NbSeTe in #186 by PET-OMAD-S (machine-learned potential) (remark: doubtful: it includes the strain energy of another functional's geometry) → relative energy vs. the P-6m2 ordering with 35% heteroatomic pairs -2.856 meV atom⁻¹